Calculated properties

According to B3LYP-D4/C-PCM with 12 explicit outer waters, [NiF$_4$(H$_2$O)$_2$]2- in aqueous media (octahedral structure, 2S + 1 = 3) (remark: a species may have a lower form) has a mean length of the Ni–F bonds of 2.046 Å, an average Ni–O$_w$ bond distance of 2.129 Å, a H-bond count with outer waters (solute as donor) of 4 and a no. of H-bonds accepted from outer H₂O of 10.